{"formula": "α-quartz SiO₂(101̄0) with 7.6 vicinal silanols per nm²", "case": "etch step (*O)3SiF + HCl(g) → (*O)2SiClF + *OH (HCl breaking the Si-O back bond), A_cell = 1.31 nm²", "xc": "r2SCAN+rVV10", "remark": "charges from the smooth valence density", "Bader charge of the reacting O atom at the transition state [e]": -1.54, "Bader charge of the reacting Si atom at the transition state [e]": 3.22, "Bader charge of the reacting Cl atom at the transition state [e]": -0.69, "Bader charge of the reacting H atom at the transition state [e]": 0.66}